First-principles data

CdVAlO<sub>4</sub> (cadmium vanadium aluminum oxide) in Imma by DFT-HSE06 => calculated band gap 2.5 eV
intermetallic AgGaSn<sub>2</sub> in P4/mmm by HSEsol (remark: without LO-TO splitting) => highest optical phonon frequency at Γ 123 cm-1
Rb2N3I in P4/mbm by DFT-HSE06 => calculated band gap 5.1 eV
Cd<sub>4</sub>STe<sub>3</sub> in P3m1 by Stillinger-Weber (force field) => volume 32 Å³/atom
SrTeF<sub>6</sub> in C2/m by DFT-PBEsol => volume 22 Å³/atom
D022 Pd<sub>3</sub>In, +0.75% [110] uniaxial strain by MVS => N(E) within ~0.2 eV of E<sub>F</sub> 0.349 states/eV per atom, Fermi velocity averaged over the Fermi surface 7.514 10⁵ m/s
ZrTaAl in Imma by PET-OMAD-S (machine-learned potential) => bulk modulus K 131 GPa
NaInTiF<sub>6</sub> (sodium indium titanium fluoride) in P312 by PET-MAD-S 1.6 (machine-learned potential) => softest optical mode frequency at q = 0 (negative if unstable) 42.14 cm-1
Au2In2S3Se in C2 by PET-MAD-S 1.6 (machine-learned potential) => E<sub>f</sub> -0.4 eV/atom
TaCo<sub>2</sub>P<sub>2</sub> (tantalum cobalt phosphide) in P-3m1 by optB86b-vdW => calculated band gap 0.0 eV
magnesium hexafluorostannate in R-3 by r2SCAN+D3(BJ) => volume 13 Å³/atom
3R-molybdenum disulfide in R3m, applied [1-100]–[0001] shear of +2.4% by RS-DDH => calculated direct gap E<sub>g</sub>,dir 2.213 eV
CaPt<sub>2</sub>GaGe (calcium platinum gallium germanide) in I4mm by DFT (LDA) => N(E) within ~0.2 eV of E<sub>F</sub> 0.461 states/eV per atom
ZnPS3 in R-3 by PBEsol+D3(BJ) => volume 18 Å³/atom
Mg<sub>5</sub>S<sub>2</sub>Te<sub>3</sub> in I-4m2 by rMS-RPBEl => E<sub>f</sub> -1.1 eV/atom
NaAu<sub>2</sub>Cl<sub>3</sub> (sodium gold chloride) in I4/mmm by DFT-PBEsol => elastic tensor component C<sub>13</sub> 33.18 GPa, elastic tensor component C<sub>33</sub> 156.7 GPa, elastic tensor component C<sub>44</sub> 3.49 GPa, polycrystalline Poisson's ratio ν (Hill average) 0.373
MgLaCuP2 in P3m1 by DFT-PBEsol (remark: doubtful) => mean high-frequency relative permittivity 14.42, zero-frequency electronic refractive index (directional average) 3.798
LaNi3Ag2 in Cmmm by DFT-r2SCAN => E<sub>f</sub> -0.1 eV/atom
CaBi<sub>2</sub>HfO<sub>6</sub> (calcium bismuth hafnium oxide) in R3 by MS-B86bl => E<sub>f</sub> -2.1 eV/atom
BiSb<sub>3</sub>STe<sub>5</sub> in Pm by rVV10 (remark: without LO-TO splitting) => highest optical phonon frequency at Γ 165 cm-1
In<sub>5</sub>P<sub>4</sub>Sb in R3m by mBEEF (remark: doubtful: it includes the strain energy of another functional's geometry) => E<sub>f</sub> -0.2 eV/atom
MgZnSSe in P63mc, at 1 GPa by DD-r2SCANH => calculated direct gap E<sub>g</sub>,dir 3.752 eV
SrCaY2Au4Zn4 in C2/m by DFT (LDA) (remark: doubtful: the average over energy may be far from the value at the Fermi level itself, and can even change the other way) => N(E) within ~0.4 eV of E<sub>F</sub> 0.623 states/eV per atom
ZrSi<sub>5</sub>N<sub>8</sub> in R-3m by DFT-r2SCAN => E<sub>f</sub> -1.0 eV/atom
intermetallic LaPdAgGa<sub>2</sub> in I-4m2 by DFT-HSE06 (remark: doubtful: it relaxed to a cell whose proportions differ from the given one's by over 8%) => softest optical mode frequency at q = 0 (negative if unstable) 20.71 cm-1
ZrV<sub>2</sub>CN<sub>2</sub> in Imm2 by DFT-HSE06 => calculated band gap 0.0 eV
LiCa2NS in P4/mmm by DFT-PBEsol => E<sub>f</sub> -1.3 eV/atom
intermetallic Sc<sub>2</sub>ZnAl<sub>3</sub> in Pmm2 by DFT-HSE06 (remark: doubtful: it includes the strain energy of another functional's geometry) => E<sub>f</sub> -0.5 eV/atom
CuSc<sub>2</sub>AsS<sub>2</sub> in I-4m2 by PET-OMAD-S (machine-learned potential) => modulus of rigidity (Hill average) 8.46 GPa, Young's modulus E in the Hill approximation 24.40 GPa, elastic tensor component C<sub>11</sub> 103.1 GPa, elastic tensor component C<sub>12</sub> 58.48 GPa, elastic tensor component C<sub>13</sub> 61.30 GPa, elastic tensor component C<sub>33</sub> 74.35 GPa
Si<sub>3</sub>GeO<sub>8</sub> in C2 by DFT-r2SCAN => volume 14 Å³/atom
In<sub>4</sub>GaAsSb<sub>4</sub> in R3m, under 1.5 GPa pressure by PET-OMat-S (machine-learned potential) => softest optical mode frequency at q = 0 (negative if unstable) 22.47 cm-1
Sc<sub>2</sub>SeS in R-3m by DFT-PBEsol => elastic tensor component C<sub>13</sub> 73.72 GPa, elastic tensor component C<sub>33</sub> 152.2 GPa, elastic tensor component C<sub>44</sub> 76.38 GPa, isotropically averaged Drude plasma energy 4.040 eV, bare in-plane plasma frequency ω<sub>p</sub>,ab 4.540 eV, c-axis unscreened plasma energy 2.781 eV